Formula & Space group & Functional & Volume [A^3/atom] \\
\hline
Ge$_3$N$_4$O$_2$Si & P1 & PBE & 13.7 \\